Calculated properties

Crystal & System & Method & Remark & log10 γ (reaction probability per gas-phase collision with the surface, no blocking by the layer, 300 °C) \\
\hline
elementary step Mo(C$_6$H$_6$)$_2$* → Mo(C$_6$H$_6$)* + C$_6$H$_6$* on Mo(110) at an H precoverage of 11.4 nm⁻² & 1.75 nm² cell & harmonic transition-state theory on RPBE//rev-vdW-DF2 & any barrier to entering the layer is left out; DFT didn't follow the whole path; may be too fast, as any rise to the separated fragments isn't counted & -17.1 \\